Formula  Symmetry  System  Functional  Remark  Result
HfSTe  P2/m, #10  2D slab, 4-layer slab  BEEF-vdW  -  energy of cleavage 0.2 J/m^2
V2Nb2C3Si  P3m1  Ta substituting for V (site 3 of 4), 25% Ta  r²SCAN  -  DOS near EF (about ±0.4 eV) 0.474 states/eV per atom
HfTi5N5  P-1, #2  N-site C (C_N) (site 1 of 3), sublattice concentration 1/15  HSE06  -  substitutional energy 1.5 eV
Ag2CdSiS3Te  Cm  Br substituting for Te, 1 in 4  HSE06  doubtful  net magnetic moment of the simulation cell (spin only) 0.250 μ_B; largest atomic spin magnetic moment 0.058 μ_B
WRu3Ge4  R3, #146  neutral antisite Ge on the W sublattice (Ge_W), 32-atom supercell  r²SCAN  -  DOS near EF (about ±0.4 eV) 0.508 states/eV per atom
Ba4V2Se5S3  P1  -  PET-OMat-S (machine-learned potential)  -  Voigt–Reuss–Hill shear modulus 13.44 GPa; Young's modulus E in the Hill approximation 34.53 GPa; max. Γ phonon freq. (computed cell) 419.8 cm-1; mixing energy relative to Ba2VS4 and Ba2VSe4 in the P21/m structure -8.254 meV/atom; Poisson's ratio (Voigt–Reuss–Hill average) 0.285; longitudinal wave velocity of the polycrystalline aggregate 3.171 km s⁻¹
Fe5Rh  C2/m, #12  -  MGGAC  -  magnetic moment 2.5 μB/atom
(1 1 0)-oriented BaYPt2 surface  P4/mmm, #123  slab thickness = 10.1 Å  LDA  doubtful: it includes the strain energy of another functional's geometry  surface energy 0.9 J/m^2